First-principles data

According to BEEF-vdW, monoclinic As4 Ga6 In1 Sb3 (#8) (remark: doubtful: it includes the strain energy of another functional's geometry) has a formation energy of -0.21 eV/atom.

At the HSE level, tetragonal Ag3 Ba2 P2 Se2 (#139) (remark: doubtful: it includes the strain energy of another functional's geometry) shows a formation energy of -0.64 eV/atom.

At the LAK level, thortveitite-type Sc₂Ge₂O₇ (#12) (remark: doubtful: it includes the strain energy of another functional's geometry) shows a formation energy of -2.82 eV/atom.

According to MS0, Ba3FeRuO8 (R3m) (remark: doubtful: it includes the strain energy of another functional's geometry) has a formation energy of -2.10 eV/atom.

At the DFT-LDA level, tetragonal K2 O7 Sr1 Ta2 (#139) (remark: doubtful: it includes the strain energy of another functional's geometry) shows a formation energy of -3.09 eV/atom.

According to rev-vdW-DF2, tetragonal Ga4 Sc1 Ta2 (#139) (remark: doubtful: it includes the strain energy of another functional's geometry) has a formation energy of -0.35 eV/atom.

According to RPA@r²SCAN, trigonal As1 B4 N1 P2 (#156) has a formation energy of -0.17 eV/atom.

According to GGA-PBEsol, Sn3SSeTe (C2/m) (C2 order with 57% unlike pairs) (remark: doubtful: it relaxed to a cell whose proportions differ from the given one's by over 8%) has a formation energy of -0.38 eV/atom.

According to OFR2, tetragonal Ag5 Co4 Nb1 (#123) (remark: doubtful: it includes the strain energy of another functional's geometry) has a formation energy of 0.42 eV/atom.

According to DFT-LDA, rhombohedral Ba2 Ir1 Ni1 Zn6 (#166) (remark: doubtful: it includes the strain energy of another functional's geometry) has a formation energy of -0.15 eV/atom.

According to HSE, tetragonal In1 Na1 Sn1 Te4 (#82) has a formation energy of -0.49 eV/atom.

According to LAK, Ge6Se5Te (C2/m) (remark: doubtful: it includes the strain energy of another functional's geometry) has a formation energy of 0.01 eV/atom.

According to r²SCAN+D3(BJ), C10H7Br2NO3S (P-1) has a formation energy of -0.26 eV/atom.

At the HSE level, TaVN (P4/nmm) (remark: doubtful: it includes the strain energy of another functional's geometry) shows a formation energy of -1.01 eV/atom.

At the HSE level, orthorhombic Cd2 Mg2 S3 Se1 (#35) shows a formation energy of -1.12 eV/atom.

According to r²SCAN, tetragonal Co8 Ga2 In1 Ti2 Zn3 (#139) has a formation energy of -0.14 eV/atom.

At the SevenNet-0+D3(BJ) (machine-learned potential) level, monoclinic ordered Ga₀.₇₅Al₀.₂₅As (#8) shows a formation energy of -0.34 eV/atom.

According to HSE, orthorhombic Pt1 S1 Si1 (#29) has a formation energy of -0.86 eV/atom.

According to HSE06+D3(BJ), C46H44N6S2 (P-1) (remark: doubtful: it includes the strain energy of another functional's geometry) has a formation energy of 0.01 eV/atom.

At the optB88-vdW level, orthorhombic C2 Cl4 N3 P1 (#63) (remark: doubtful: it includes the strain energy of another functional's geometry) shows a formation energy of -0.28 eV/atom.

At the r²SCAN+rVV10 level, monoclinic Hf1 Te8 V1 Zr2 (#10) shows a formation energy of -0.87 eV/atom.

At the vdW-DF2 level, NbAu3 (Pmmn) shows a formation energy of -0.02 eV/atom.

At the SevenNet-0 (machine-learned potential) level, rhombohedral Bi1 Cl6 Li2 Tl1 (#148) shows a formation energy of -1.42 eV/atom.

According to GGA-PBEsol, monoclinic Au1 Sb1 Se1 (#12) has a formation energy of -0.10 eV/atom.